Compound & Symmetry & Functional & Remark & Result & experimental value \\
\hline
In2Ba3P4 & C2/c & HSE06 & - & calculated band gap 1.8 eV & - \\
GaBeON & Pca2_1 & HSE06 & - & calculated band gap 4.8 eV & - \\
Al2Mg2Se4S & P3m1 & rev-vdW-DF2 & - & density 3.64 g/cm³; energy above competing phases 13 meV/atom & - \\
CdAsP & I2_12_12_1 & r²SCAN+rVV10 & - & volume 23 Å³ per atom & - \\
(001)-oriented yttrium pyrogermanate surface & P-1 & r2SCAN & - & surface energy 0.7 J/m² & - \\
bromellite (beryllium oxide) & - & Boltzmann equation in r²SCAN & - & share of the lattice thermal conductivity that is tunnelling between modes at 300 K by the Boltzmann equation in r2SCAN 0.03 %; ratio of the best direction's lattice thermal conductivity to the worst's at 300 K by the Boltzmann equation in r2SCAN 1.01; lattice thermal conductivity in its worst direction at 300 K by the Boltzmann equation in r2SCAN 377.05 W/(m K); mean width of the phonons, as a share of their frequency, at 300 K by the Boltzmann equation in r2SCAN 0.18 %; mean lattice thermal conductivity in r2SCAN at 300 K 379.65 W/(m K) & thermal conductivity 272 W/(m K) (ceramic, 300 K, 2% porosity) \\
ZrCu4Te4 & I-42m & HSE06 & - & calculated least direct gap 2.23 eV & - \\
HfBa4O6 & R-3c & HSE06 & - & calculated least direct gap 4.51 eV & - \\
NiSbAs & P2_13 & r²SCAN+rVV10 & - & magnetic moment 0.0 μB per atom & - \\
Ti3Zr3N & Fd-3m & r2SCAN & - & largest atomic moment 0.89 μB; magnetisation 0.27 T; size of the spin polarisation at Fermi level 3 %; lead of parallel spins over the best other order 36 meV per magnetic atom & - \\
CdK4P2 & R-3m & HSE06 & - & volume 36 Å³ per atom & - \\
In4Sb2S9 & P-3c1 & derived from AMSET without the carriers' screening of phonons (r²SCAN's bands fitted to HSE06's, with spin-orbit coupling), and from the phonons' Boltzmann equation (r²SCAN) & - & peak figure of merit with electrons at 300 K for the calculated lattice 0.237 & - \\
BeCuPd2 & P4/mmm & isotropic Eliashberg theory in r²SCAN & - & superconducting temperature by isotropic Eliashberg theory in r2SCAN, with any correction for spin-orbit coupling 0.0 K & - \\
Ni-diopside (NiCaSi2O6) & - & r²SCAN+U & without scattering by spins & lattice thermal conductivity along a at 300 K by the Boltzmann equation in r2SCAN+U 6.86 W/(m K); lattice thermal conductivity along b at 300 K by the Boltzmann equation in r2SCAN+U 5.97 W/(m K); lattice thermal conductivity along c at 300 K by the Boltzmann equation in r2SCAN+U 10.32 W/(m K); lattice thermal conductivity in its best direction at 300 K by the Boltzmann equation in r2SCAN+U 10.50 W/(m K); mean lattice thermal conductivity with one isotope of each element at 300 K by the Boltzmann equation in r2SCAN+U 7.84 W/(m K) & - \\
(100)-oriented Co16Nb6Ge7 surface & Fm-3m & r2SCAN & - & work function 4.8 eV & - \\
Ba3As2P & P-62m & r²SCAN+rVV10 & - & formation energy -1.3 eV per atom & - \\